Calculations on Tc on In's site in bixbyite In2O3 in Ia-3 (charge +2, spin 1, on the In site with 6 O at a mean 2.19 Å, about C2 symmetry, nucleus: O with 1 Tc at 1.92 Å and 3 In at 2.31 to 2.36 Å, 1.92 Å from the atom with the most spin, mean of 2 alike) with HSE06 hybrid DFT yield a ¹⁷O Fermi contact term of -4.06 MHz, a ¹⁷O anisotropic HFCC A_aniso (A∥ = A_iso + 2A_aniso) of 4.08 MHz, a ¹⁷O quadrupole coupling constant of 3.22 MHz, an EFG asymmetry (V_xx − V_yy)/V_zz of 0.68, a net spin within the atom's Voronoi cell of 0.089 electrons and an integrated s spin density inside the atomic PAW sphere of 0.001 electrons. With LAK on r2SCAN geometries, we obtain for an O atom (bonded to 1 Ga and 3 Zn; 2.79 Å from the defect) at interstitial H (charge -1; as H on metal; nearest metals Zn at 1.7 Å, Ga at 1.7 Å, Ga at 2.7 Å, Zn at 2.8 Å and Zn at 3.1 Å) in a-GaZnO (Ga:Zn = 1:2) (remark: such values missed their lab check; a learned potential made the glass; usually not the lowest form at this charge) a nuclear quadrupole coupling constant C_Q of ¹⁷O of 1.62 MHz. With r2SCAN meta-GGA, we obtain for an In atom (bonded to 6 O at 2.16 to 2.36 Å) in amorphous multicomponent oxide with In, Ga and Zn cations in a mole ratio of 2:1:1 (defect-free, quenched sample 8) (remark: such values missed their lab check, which had only other elements; a learned potential made the glass) a quadrupole coupling constant C_Q of ¹¹⁵In of -168 MHz and an electric-field-gradient (EFG) asymmetry η of 0.58. Calculations on an oxygen divacancy (VO–VO) in low quartz (silicon dioxide) (net spin 1 μB at charge +3 and 0 μB at charge +2, in a metastable form at charge +2) with DD-r2SCAN (remark: one charge is never the lowest (negative U); an unsure charge correction; one vibration describes it poorly; such barriers missed their lab check, and real ones can be far lower) yield a Marcus barrier for electron capture in charge state +3 of 1.87 eV, a height of the crossing point above the initial-state minimum in the configuration coordinate diagram, hole capture at q = +2 of 1.18 eV and an E_b (Marcus), hole capture, q = +2 of 0.21 eV. Calculations on an isolated gold adatom on the (0001) surface of ruthenium subjected to 1.5% tensile biaxial strain with r2SCAN+rVV10 (remark: the program warned about an electronic state) yield a minimum adatom–Ru distance at the TS of the lowest-barrier hop of 2.61 Å, a transition-state height above the clean surface's topmost atom, for the lowest-barrier hop of 2.18 Å, a q_Bader at the saddle point of the easiest hop of -0.28 e and an absolute Hirshfeld spin moment of the adatom at the saddle point of the easiest hop of 0.00 Bohr magnetons. With r2SCAN meta-GGA, we obtain for an excess fluorine atom in a-W4N (in one cell, at the most stable site, with nearby atoms W 2.11, W 2.12, W 2.27 Å away, without zero-point energy) (remark: not checked against measurements; a most stable site has a host atom moved to another place, and a lower one may have been missed; a learned potential made the glass) a solution energy per atom at the most stable site relative to F2 gas of -2.31 eV. Calculations on H diffusion into the Mo(100) surface (the most weakly bound atom of an adsorbed layer of 10.1 H atoms/nm² (8 per cell), with the others left on the surface, from its most stable site up to 2.15 Å deep to that 2.15 to 4.3 Å deep) with BEEF-vdW on rescaled rev-vdW-DF2 geometries (remark: not checked against measurements) yield an overall activation barrier E_a (not ZPE-corrected) of 0.37 eV. Calculations on an O atom (bonded to 1 In and 2 Ga; 3.23 Å from the defect) at an O vacancy (charge 0; the missing O was bonded to 3 Ga; nearest metals Ga at 1.5 Å, Ga at 1.8 Å, Ga at 2.4 Å, Ga at 2.9 Å and In at 3.6 Å) in a-InGaO (In:Ga = 1:5) with r2SCAN meta-GGA (remark: not checked against measurements; a learned potential made the glass; with the core hole its sign may differ) yield an initial-state O 1s core-level binding energy shift relative to the O average in the defect-free film of -0.68 eV and a change in the atom's initial-state O 1s binding energy on introducing the defect of -0.04 eV.